Computed values

Q: What does r2SCAN+rVV10 give for a surface Ir atom (bonded to 9 Ir, and to Xe of the adsorbate; level with the adsorbate-free surface's top heavy atom) beside reacted XeF2 (split into Xe (on Ir) and 2 × F (on Ir)) on clean Ir(111) (adsorption density 0.98 nm⁻²) (remark: other products may be lower)?
A: The smallest bonded Ir–Ir distance is 2.68 Å, the longest Ir–Ir bond length is 2.77 Å and the distance from surface Ir to the bonded Xe atom of the adsorbate is 3.01 Å.